{"compound": "triclinic BiNbO4", "system": "temp. 300 K", "method": "r2SCAN meta-GGA", "intragranular κ_lat along the a axis (grain size 100 nm) [W/(m·K)]": 1.7, "κ_L ∥ b (within one 100 nm grain) [W/(m·K)]": 1.7, "intragranular κ_lat along the c axis (grain size 100 nm) [W/(m·K)]": 1.5}
{"compound": "monoclinic BaSn2O3", "space_group": "No. 15", "method": "r²SCAN with spin–orbit coupling", "intrinsic thermopower at 900 K [μV/K]": -68}
{"compound": "trigonal BaCu2GeS4", "space_group": "No. 152", "method": "r2SCAN meta-GGA", "maximum squared thickness-shear coupling factor [%]": 0.2, "maximum effective transverse piezoelectric coefficient e_31,f [C/m²]": 0.11, "largest energy harvesting figure of merit e_31,f²/ε [GPa]": 0.14}
{"compound": "trigonal YAg2ScO4", "space_group": "No. 164", "system": "temp. 300 K", "method": "r2SCAN meta-GGA", "median mean free path of heat carriers [nm]": 30, "median v_g of heat-carrying phonons [km/s]": 3.2, "median lifetime of heat-carrying phonons [ps]": 12}
{"compound": "rhombohedral Li3LaTe3", "space_group": "No. 148", "method": "r²SCAN+rVV10", "mean onsite force constant of the lithium atoms [N/m]": 33, "mean onsite force constant of the lanthanum atoms [N/m]": 100, "mean onsite force constant of the tellurium atoms [N/m]": 72}
{"compound": "LaGe5", "space_group": "Immm", "method": "r2SCAN meta-GGA", "SC gap [meV]": 1.3, "spread in the pairing gap Δ [%]": 40, "London penetration depth λ_L [nm]": 46, "coherence length in the superconducting state [nm]": 65, "electronic specific heat coefficient γ including electron-phonon enhancement [mJ/(K² mol of formula units)]": 13, "density of states at the Fermi level for both spins [per eV per atom]": 0.43}
{"compound": "orthorhombic Sr2MnN3", "space_group": "No. 64", "method": "r2SCAN meta-GGA", "Sr-projected mean phonon frequency [cm-1]": 134, "Mn-projected mean phonon frequency [cm-1]": 349, "N-projected mean phonon frequency [cm-1]": 437}
{"compound": "monoclinic CaTeO3", "space_group": "No. 4", "method": "r2SCAN meta-GGA", "NLO coefficient d_powder [pm/V]": 1.21, "max. d_SHG (all polarizations parallel) [pm/V]": 2.03, "Miller's delta [pm/V]": 0.101}
{"compound": "2H-CuAlO2", "space_group": "P63/mmc", "system": "holes", "method": "PBEsol on HSE06 bands", "DOS effective mass including valley degeneracy at 300 K [m_e]": 22, "effective DOS at 300 K [×10¹⁹ per cm³]": 260, "modelled thermopower at 300 K for a carrier density of 1 × 10¹⁸ cm⁻³ [μV/K]": 820, "modeled maximum power factor at 300 K [μW/(cm K²)]": 70, "high-frequency dielectric constant": 4.70, "static relative permittivity": 8.5}
{"compound": "Ti4TaN4", "space_group": "I4/m", "method": "r2SCAN meta-GGA", "per-axis rms displacement of Ti atoms from equilibrium at 0 K [angstrom]": 0.038, "per-axis rms displacement of Ta atoms from equilibrium at 0 K [angstrom]": 0.027, "per-axis rms displacement of N atoms from equilibrium at 0 K [angstrom]": 0.049}
{"compound": "SrY2F8", "space_group": "C2/m", "method": "r2SCAN meta-GGA", "remark": "has imaginary modes", "phonon ω_min (imaginary modes negative) [cm-1]": -50, "highest lattice vibrational frequency [cm-1]": 521, "maximum ω_LO(Γ) [cm-1]": 521}
{"compound": "cubic NaBa2ReO6", "space_group": "No. 225", "system": "electrons", "method": "HSE06 with spin–orbit coupling", "Seebeck coefficient S at T = 900 K and doping concentration 1e+18 cm⁻³ [μV/K]": -736, "Seebeck coefficient S at T = 900 K and doping concentration 1e+19 cm⁻³ [μV/K]": -537, "Seebeck coefficient S at T = 900 K and doping concentration 1e+20 cm⁻³ [μV/K]": -340, "Seebeck coefficient S at T = 900 K and doping concentration 1e+21 cm⁻³ [μV/K]": -149}